* a-InGaZnO (In:Ga:Zn = 1:3:6), Zn atom (neighbours O at 1.90 and 1.91 Å; H at 1.63 Å; nearest metal Ga at 2.69 Å; 1.55 Å from the defect) at an O vacancy holding one H (charge 0; as H on metal; the missing O was bonded to 1 Ga and 3 Zn; nearest metals Zn at 1.6 Å, Ga at 1.8 Å, Zn at 2.2 Å, Zn at 2.7 Å and Zn at 3.5 Å): r²SCAN (remark: not checked against measurements; a learned potential made the glass; the isotropic part lacks core polarization; this form is never the stable one in HSE06) isotropic ⁶⁷Zn hyperfine coupling constant 98.0 MHz, principal ⁶⁷Zn HFCC (smallest in magnitude) 85.0 MHz, intermediate-magnitude principal value of the ⁶⁷Zn hyperfine tensor 89.0 MHz, ⁶⁷Zn hyperfine tensor eigenvalue of greatest magnitude 121 MHz
* rutile O2Sn (space group P42/mnm), Fe replacing Sn (Fe(Sn)), N↑ − N↓ equivalent to 3 μB at q = +1 and 4 μB at q = 0: DD-r2SCAN ΔQ (+1/0) 1.39 amu^½ Å, largest shift in atomic position between the relaxed +1 and 0 charge states 0.13 Å
* OH-functionalized amorphous InGaZnO4 (6.9 groups/nm²), reaction O-H* + O-TaCl4* → (O)2TaCl3* + HCl (later ligand exchange; following O-H* + TaCl5 → O-TaCl4* + HCl; the grafted Ta is bonded to one O and one OH of the surface), periodic cell with a 1.16 nm² cross section: HSE06-D3(BJ)//r2SCAN+rVV10 (remark: one patch of a glass that a learned potential made) vacuum-referenced LUMO level of the slab after the step and desorption of any gaseous product -4.48 eV
* Al(CH3)2F adsorbed on the Al/Ru termination of RuAl(110): RPBE//rev-vdW-DF2 (remark: the same calculation in rev-vdW-DF2 missed its lab check on binding energies; some starts fell apart, so it may be short-lived) Gibbs adsorption energy within the harmonic approximation at 200 °C and 10 Pa 0.57 eV, Gibbs adsorption energy within the harmonic approximation at 300 °C and 10 Pa 0.85 eV, Gibbs adsorption energy within the harmonic approximation at 400 °C and 10 Pa 1.12 eV
* SiO2(101) (α-cristobalite, 4.9 single silanols/nm²), band of the O-H stretch of weakly hydrogen-bonded OH bonded to In and Si (one mode per cell) at the reacting site before the step In-O-H* + HfCl4 → In-O-HfCl3* + HCl (earlier: InMe3 binds at O-H and loses Me as CH4, then H2O replaces the grafted group's Me with OH, releasing CH4 (twice)), lateral cell size 1.6 nm²: r2SCAN+rVV10 (remark: such values missed their lab check in r2SCAN+rVV10; rough for a hydrogen-bonded group) anharmonic vibrational frequency in the Morse approximation 3387 1/cm
* bulk diffusion of Si in fcc Rh: GGA-PBEsol (remark: the same calculation in r2SCAN missed its lab check) energy penalty for substitutional occupancy by Si relative to its most stable state there 0.00 eV, energy of substitutional Si paired with an Rh-site vacancy, relative to the lowest-energy Si state there 1.93 eV
* 4H-SiC (space group P63mc), interstitial C next to interstitial O, 4H polytype, charge -1, Cs symmetry, local vibrational mode: the 2nd highest of 5 found about its light atoms: r²SCAN modal kinetic energy fraction (one C at 1.41 Å from the defect C) 0.63, fractional contribution of the defect's carbon atom to the kinetic energy of the mode 0.20, fraction of the mode's kinetic energy on a nearby Si atom 0.07, fraction of the mode's kinetic energy on a Si atom 1.92 Å from the defect's O atom 0.04, fractional contribution of the defect's oxygen atom to the kinetic energy of the mode 0.03, polar angle θ of the displacement relative to c (defect C) 47 deg
* ZrB2 (space group P6/mmm), Si on Zr's site, rich limits set by the pure elements or spontaneous vacancies, ignoring other compounds: PBEsol on r2SCAN geometries (remark: not checked against measurements; may not be converged with the cell's size) heat of solution of bulk silicon at the Zr-rich limit 5.94 eV, heat of solution of bulk silicon at the B-rich limit 2.70 eV